Crystal, Theory, Remark, E_seg relative to the most stable bulk Ru site (negative = bound) [eV]
Al diffusion along the (10-12)[1-210] symmetric tilt grain boundary in hcp Ru, DFT-r2SCAN, this method missed its lab check, -0.59